Computed values

| Crystal | System | Functional | Remark | Result |
|---|---|---|---|---|
| the reaction MoCp(CO)2(NO)* → MoCp(CO)2* + NO* on Mo(110) precovered with 9.1 NH per nm² | 1.75 nm² cell | optB88-vdW//rev-vdW-DF2 | the same calculation in rev-vdW-DF2 missed its lab check on clean surfaces' barriers; the layer has a lower arrangement that the search missed; the layer rearranges into a higher form than its reference, and a lower one may exist | activation energy from the adsorbed reactant 0.93 eV; transition-state level on the energy profile, with the gas-phase reactant as zero -4.08 eV; transition-state energy relative to that on the clean surface, both referenced to the gas phase 1.35 eV |
| the reaction AlH3(N(CH3)3)* → AlH3* + N(CH3)3* on Ir(111) precovered with 2.5 Me-amd per nm² | 1.61 nm² cell, Me-amd: N,N'-dimethylacetamidinate | r2SCAN+rVV10//rev-vdW-DF2 | the same calculation in rev-vdW-DF2 missed its lab check on clean surfaces' barriers; it may split as it lands; the barrier may be too high, as the path starts above the reactants' lowest state | activation energy from the adsorbed reactant 1.64 eV |